First-principles data

Hf2Zr2AsN4Br2 (#166); r2SCAN+D4; formation energy: -1.77 eV per atom
CdSc2O4 (#227); r²SCAN; formation energy: -3.11 eV per atom
TlBiCu4W2O12 (P212121); r2SCAN+U; formation energy: -1.42 eV per atom
Ba6CoSc2Ta3O18 (#187); r2SCAN+rVV10; formation energy: -3.33 eV per atom
WO3 (#41); HSEsol; formation energy: -2.16 eV per atom; vs expt.: WO3 (monoclinic, P21/c): formation enthalpy = -842.7 kJ/mol (298 K)
MgSb2S4 (#166); r2SCAN+rVV10; formation energy: -0.64 eV per atom
NaCu5V2S8 (#111); r²SCAN; formation energy: -0.79 eV per atom
YAc2RhO7 (#63); r²SCAN; formation energy: -2.73 eV per atom
LiZn2AlS4 (#82); r2SCANh; formation energy: -1.25 eV per atom
CsSbTe (#11); PBEsol; formation energy: -0.52 eV per atom
GaHf2TaO8 (#121); r²SCAN; formation energy: -3.19 eV per atom
Li3CdGeP3 (Cc); r²SCAN; formation energy: -0.50 eV per atom